First-principles data

Calculations on a neutral B atom on Al's site in clean AlAs (110) facet (1.36 nm² cell) with r2SCAN+rVV10 yield an average bond length between B in the outermost atomic layer and its host neighbors of 2.07 Å, a mean distance from B in the second atomic layer to its bonded host neighbours of 2.16 Å, an average B–host bond length for B in the third atomic layer of 2.17 Å, a mean B–host nearest-neighbor distance in the fourth atomic layer of 2.17 Å and a d_avg of the B–host bonds with B in atomic layer 6 of 2.17 Å.